Computed values

densified vitreous SiO$_{2}$, one triplet O2 molecule, at one cell's bottleneck, in a ring of 10 Si and 10 O atoms, centred 1.98 Å from the nearest atom of the undisturbed glass, closest contact O to O 2.37 Å, at the transition state
functional: r2SCAN+rVV10
remark: the glass is a bond-switching model; the search can miss sites where the gas takes an electron or reacts
highest harmonic frequency of the guest (host atoms fixed): 1590 cm⁻¹
rigid-host harmonic frequency ω of guest mode 2 (in descending order of frequency): 340 cm⁻¹
3rd highest guest harmonic frequency in the frozen-host approximation: 320 cm⁻¹
4th largest harmonic wavenumber of the guest species with the host immobilized: 190 cm⁻¹
5th largest harmonic wavenumber of the guest species with the host immobilized: 150 cm⁻¹